Calculated properties

r²SCAN molecular dynamics gives the recoil ejection of NH2 from the surface of β polymorph of Si₃N₄ with 4.5 NH₂ and 4.5 NH per nm² on its (101̄0) facet (whole NH₂ group kicked along the outward surface normal, 1 N–Si bond to the surface, group's N atom 0.52 Å below the topmost atom, 1.32 nm² cell, 0 K) (remark: not checked against measurements) an outward kinetic energy left to the NH2 once it has escaped (estimated after a recoil of 5.418 eV) of 0.23 eV and an outward kinetic energy left to the NH2 once it has escaped (estimated after a recoil of 6.849 eV) of 1.78 eV.